formula & system & theory & remark & additional specific resistance due to the solute [fΩ m²] & resistance-area product [fΩ m²] & R̄ [%] & Landauer conductance per unit area [×10¹⁵ S/m²] \\
\hline
Mg at the Σ9 (114)[1-10] symmetric tilt grain boundary in bcc W & substitutional (W replaced), solute loading 4.69 atoms per nm² & PBEsol + spin-orbit coupling + Landauer transport & the same calculation in r2SCAN missed its lab check on pure metals' clean boundaries; may not be converged & 0.2 & 1.79 & 59.1 & 0.3298 \\